Calculated properties

Compound, Space group, Case, Method, Remark, Result
orthorhombic intermetallic Ti2RhAl5, #65, -, rev-vdW-DF2, -, atomic volume 15.2 Å³/atom
monoclinic ordered K3CuI0.5Br1.5, #5, -, rev-vdW-DF2, -, computed minimum direct band gap 2.051 eV
WMoPt2, I4/mmm, -, DFT (PBEsol), -, resistivity ρ at 300 K 25.6 micro-ohm cm
SrCu2Sn, R-3m, -, N12, -, E_f -0.23 eV per atom
monoclinic Li2TlAlSe2S2, #5, -, DFT (PBEsol), -, frequency of the lowest Γ-point optical mode (negative values denote imaginary frequencies) 62.02 1/cm
pyrite-type MgSe2, -, -, HSE06 hybrid DFT, -, computed band-gap energy 2.66 eV
tetragonal AgIn2PS2, #119, -, r2SCAN meta-GGA, -, E_f -0.50 eV per atom
monoclinic ordered SrGaAlTe0.5S3.5, #8, +2.4% uniaxial strain along [100], DFT (PBEsol), -, atomic volume 24.2 Å³/atom
B1 indium arsenide, -, "-4.5% uniaxial strain along [110], other dimensions held", GFN1-xTB (tight binding), -, frequency of the lowest Γ-point optical mode (negative values denote imaginary frequencies) 197.1 1/cm
ZnIn2, Cmmm, -, r²SCAN+D3(BJ), -, computed band-gap energy 0.00 eV
tetragonal intermetallic NiIn2, #140, -, DFT-LDA, doubtful, density of electronic states g(E) within roughly 0.2 eV on either side of the Fermi level 0.434 states/eV per atom
hexagonal lanthanum oxide (La2O), #186, -, r2SCAN meta-GGA, -, density 6.252 g/cm3; mean NN distance 2.573 Å; a-axis lattice constant 3.792 Å; unit-cell edge length c 12.53 Å; average distance from the La site to its 3 nearest neighbors 2.575 Å
Cs2Cd2F4BrCl, I4mm, -, HSE06 hybrid DFT, -, computed band-gap energy 4.47 eV
monoclinic ordered Cd0.75Hg0.25SnS, #8, -, PET-OMat-S (machine-learned potential), -, bulk modulus B_0 24 GPa
rhombohedral yttrium indium oxide (YIn3O6), #146, -, DD-RSH-CAM, -, computed minimum direct band gap 4.735 eV
hexagonal sodium gold telluride (NaAuTe), #186, -, HSE06 hybrid DFT, doubtful, E_f -0.60 eV per atom